r2SCAN with HSE06 band edges gives Ta_i in Bi1 O19 Ta7 (No. 188) (remark: further charges may be stable) a zero-phonon line energy E_ZPL for capture of a hole by the defect with charge +4 of 3.50 eV, a lattice relaxation energy for hole capture by the +4 charge state of 1.04 eV, an average phonon energy ⟨ħω⟩ for hole trapping at a defect of charge +4 of 72 meV, a lower limit on the Huang–Rhys factor for hole capture by a center of charge +4 of 14.4, a classical NMP hole-capture barrier (initial charge state +4) of 1.46 eV and a photoluminescence peak energy for radiative recombination of a valence-band hole with the defect in charge state +4 of 2.46 eV.
r²SCAN predicts that neutral Vac_Ir in Ba1 Ir1 O5 (No. 2) (Ir-rich) has a ΔEf of 2.79 eV.
r2SCAN with HSE06 band edges predicts that Li_Ca in scheelite calcium tungstate (in the growth that favours it most) (remark: further charges may be stable) has an E_form (EF at midgap) of 0.64 eV.
r²SCAN predicts that dilute substitutional vanadium on the Mo site in Mo2C (dimolybdenum carbide) (No. 162) has a ΔH_sol at saturation of 0.14 eV and a solute relaxation volume of -2.3 Å³ per solute atom.
r2SCAN with HSE06 band edges predicts that Vac_O in Ir1 O9 P3 (No. 2) (site 2i at 0.33 0.88 0.07) (remark: further charges may be stable) has an emission FWHM at 300 K for hole capture in charge state -1 of 0.81 eV.
HSE06 gives the (100) face of alpha-strontium cyanamide (terminated by N over Sr, from the bulk band edges) an E_vac − E_CBM of 0.47 eV.
r²SCAN predicts that a random alloy of V0.75Sc0.25B2 (P6/mmm) has a formation enthalpy of -0.80 eV/atom.
r²SCAN gives the (100) face of Ag1 As1 Na2 (No. 63) (terminated by Na over AgAs, from the bulk band edges) an E_vac − E_CBM of 1.77 eV.
HSE06 gives Vac_O-mediated C_O diffusion in bixbyite scandium oxide (q = 0) a migration barrier for 3D diffusion of 2.45 eV and an energy at the top of the highest solute-atom jump of 2.35 eV.
r²SCAN gives the (001) face of Bi1 Lu2 O2 (No. 139) (terminated by Lu over 2 O and, on the other side, terminated by Bi over Lu) a mean surface energy γ of 1.33 J/m² and a mean tensile surface stress τ (in-plane average) of -0.1 N/m.
r2SCAN with HSE06 band edges gives O_i in κ-alumina (remark: further charges may be stable) a (0/2−) charge transition level above the VBM of 3.45 eV and a (0/2−) charge transition level below the CBM of 3.55 eV.
HSE06 on a learned potential's paths gives vacancy-mediated Li self-diffusion in ordered LiTa0.5Nb0.5O3 (No. 146) (ion charge: 1, path: the easiest) a diffusion barrier of 1.21 eV.